Q: What does HSE06 on r2SCAN geometries give for an O atom (bonded to 3 Ga at 1.85 to 1.98 Å) in InGaZnO₄ quenched into the amorphous state at 270 K ps⁻¹ (non-defective cell, melt-quench realization 6) (remark: such values missed their lab check; a learned potential made the glass)?
A: The electric quadrupole coupling constant C_Q of the O-17 nucleus is 4.95 MHz.